Computed values

compound; symmetry; method; remark; result
Mn3Fe4Ni; C2/m, No. 12; DFT (PBEsol); -; average nearest-neighbor distance at the 8-coordinate Ni site 2.424 Å
Mg2MoN2F; P-6m2, No. 187; PET-MAD-S 1.6 (machine-learned potential); -; K0 165 GPa
ruthenium disulfide; P-3m1, No. 164; MACE-MPA-0 (machine-learned potential); doubtful: it includes the strain energy of another functional's geometry; total energy with respect to the pyrite-type structure 340.7 meV/atom
ZrHf3O8; C2/m, No. 12; DFT (PBE); -; ΔEf -3.52 eV/atom